{"formula": "Ta₂Mn₃Co", "sg": "R-3m", "xc": "r²SCAN", "width of the energy range where the principal components of Re ε differ in sign [eV]": 0.00, "⟨ε_2^inter⟩ (800–2500 nm)": 40}
{"formula": "TlSr4Al2O9", "sg": "I4/mmm", "xc": "r²SCAN", "width of the energy range where the principal components of Re ε differ in sign [eV]": 0.58, "⟨ε_2^inter⟩ (800–2500 nm)": 0.96}
{"formula": "Ni2GeTe", "sg": "Pmmn", "xc": "r²SCAN", "width of the energy range where the principal components of Re ε differ in sign [eV]": 0.00, "⟨ε_2^inter⟩ (800–2500 nm)": 52}
{"formula": "Y₆Te₃SeS₂", "sg": "C2/m", "xc": "r2SCAN+rVV10", "width of the energy range where the principal components of Re ε differ in sign [eV]": 0.55, "⟨ε_2^inter⟩ (800–2500 nm)": 22}
{"formula": "LaSc₂Cu₆", "sg": "P6/mmm", "xc": "r²SCAN", "width of the energy range where the principal components of Re ε differ in sign [eV]": 0.00, "⟨ε_2^inter⟩ (800–2500 nm)": 42}
{"formula": "Ba₂Ir₂In₃Sn", "sg": "Cm", "xc": "r²SCAN", "width of the energy range where the principal components of Re ε differ in sign [eV]": 0.00, "⟨ε_2^inter⟩ (800–2500 nm)": 33}
{"formula": "Sc₄HfN₅", "sg": "Immm", "xc": "r²SCAN", "width of the energy range where the principal components of Re ε differ in sign [eV]": 0.00, "⟨ε_2^inter⟩ (800–2500 nm)": 0.95}
{"formula": "Ca₈AgIn₂", "sg": "C2/m", "xc": "r²SCAN", "width of the energy range where the principal components of Re ε differ in sign [eV]": 0.00, "⟨ε_2^inter⟩ (800–2500 nm)": 33}
{"formula": "Y₂CoGaC", "sg": "P4/mmm", "xc": "r²SCAN", "width of the energy range where the principal components of Re ε differ in sign [eV]": 0.00, "⟨ε_2^inter⟩ (800–2500 nm)": 34}
{"formula": "ThCo₅", "sg": "P6/mmm", "xc": "r²SCAN", "width of the energy range where the principal components of Re ε differ in sign [eV]": 0.00, "⟨ε_2^inter⟩ (800–2500 nm)": 54}
{"formula": "Ag₅Ga₂Sn₂", "sg": "P-1", "xc": "r²SCAN", "width of the energy range where the principal components of Re ε differ in sign [eV]": 0.00, "⟨ε_2^inter⟩ (800–2500 nm)": 54}
{"formula": "CaMgCu2", "sg": "Pnma", "xc": "r²SCAN", "width of the energy range where the principal components of Re ε differ in sign [eV]": 0.00, "⟨ε_2^inter⟩ (800–2500 nm)": 55}
{"formula": "Sr₂Pd₉Sn₄", "sg": "P-3m1", "xc": "r²SCAN", "width of the energy range where the principal components of Re ε differ in sign [eV]": 0.00, "⟨ε_2^inter⟩ (800–2500 nm)": 24}
{"formula": "Rh12Ir3Cu", "sg": "P4/mmm", "xc": "r²SCAN", "width of the energy range where the principal components of Re ε differ in sign [eV]": 0.00, "⟨ε_2^inter⟩ (800–2500 nm)": 104}
{"formula": "Ba₂RhIn", "sg": "Amm2", "xc": "r²SCAN", "width of the energy range where the principal components of Re ε differ in sign [eV]": 0.00, "⟨ε_2^inter⟩ (800–2500 nm)": 25}
{"formula": "Sc₂CAs", "sg": "P6₃/mmc", "xc": "r²SCAN", "width of the energy range where the principal components of Re ε differ in sign [eV]": 0.72, "⟨ε_2^inter⟩ (800–2500 nm)": 8.6}
{"formula": "RhAg₂Zn₃", "sg": "Cmmm", "xc": "r²SCAN", "width of the energy range where the principal components of Re ε differ in sign [eV]": 0.00, "⟨ε_2^inter⟩ (800–2500 nm)": 31}
{"formula": "Sr₄Zn₃Si", "sg": "Pmm2", "xc": "r²SCAN", "width of the energy range where the principal components of Re ε differ in sign [eV]": 0.00, "⟨ε_2^inter⟩ (800–2500 nm)": 28}
{"formula": "Sr₃Mg₂Zn₇", "sg": "R-3m", "xc": "r²SCAN", "width of the energy range where the principal components of Re ε differ in sign [eV]": 0.00, "⟨ε_2^inter⟩ (800–2500 nm)": 49}
{"formula": "ZrNb₃V₈", "sg": "P3m1", "xc": "r²SCAN", "width of the energy range where the principal components of Re ε differ in sign [eV]": 0.00, "⟨ε_2^inter⟩ (800–2500 nm)": 55}
{"formula": "ScNiAs2", "sg": "P4/nmm", "xc": "r²SCAN", "width of the energy range where the principal components of Re ε differ in sign [eV]": 0.00, "⟨ε_2^inter⟩ (800–2500 nm)": 49}
{"formula": "Y₂In₃Si", "sg": "Pmm2", "xc": "r²SCAN", "width of the energy range where the principal components of Re ε differ in sign [eV]": 0.00, "⟨ε_2^inter⟩ (800–2500 nm)": 34}
{"formula": "La2Ag3Au2", "sg": "C2/m", "xc": "r²SCAN", "width of the energy range where the principal components of Re ε differ in sign [eV]": 0.00, "⟨ε_2^inter⟩ (800–2500 nm)": 33}
{"formula": "LiLa₂Pt₄Si₃", "sg": "P-4m2", "xc": "r²SCAN", "width of the energy range where the principal components of Re ε differ in sign [eV]": 0.00, "⟨ε_2^inter⟩ (800–2500 nm)": 32}
{"formula": "Sc₂RuZn₃", "sg": "P6₃/mmc", "xc": "r²SCAN", "width of the energy range where the principal components of Re ε differ in sign [eV]": 0.00, "⟨ε_2^inter⟩ (800–2500 nm)": 36}
{"formula": "SrMgZn2Ga", "sg": "I4mm", "xc": "r²SCAN", "width of the energy range where the principal components of Re ε differ in sign [eV]": 0.00, "⟨ε_2^inter⟩ (800–2500 nm)": 29}
{"formula": "ScPd₂Zn₂", "sg": "C2/m", "xc": "r²SCAN", "width of the energy range where the principal components of Re ε differ in sign [eV]": 0.00, "⟨ε_2^inter⟩ (800–2500 nm)": 35}
{"formula": "Mg₅Au₄Ga", "sg": "P4/mmm", "xc": "r²SCAN", "width of the energy range where the principal components of Re ε differ in sign [eV]": 0.00, "⟨ε_2^inter⟩ (800–2500 nm)": 39}
{"formula": "Sr₂CaPt₄Sn₃", "sg": "P-4m2", "xc": "r²SCAN", "width of the energy range where the principal components of Re ε differ in sign [eV]": 0.00, "⟨ε_2^inter⟩ (800–2500 nm)": 34}
{"formula": "Ca₃Au₄", "sg": "R-3", "xc": "r²SCAN", "width of the energy range where the principal components of Re ε differ in sign [eV]": 0.00, "⟨ε_2^inter⟩ (800–2500 nm)": 31}
{"formula": "Mg₄Pt₅In", "sg": "P4/mmm", "xc": "r²SCAN", "width of the energy range where the principal components of Re ε differ in sign [eV]": 0.00, "⟨ε_2^inter⟩ (800–2500 nm)": 25}
{"formula": "Y₆C₂PTe₃", "sg": "C2/m", "xc": "r²SCAN", "width of the energy range where the principal components of Re ε differ in sign [eV]": 0.21, "⟨ε_2^inter⟩ (800–2500 nm)": 0.78}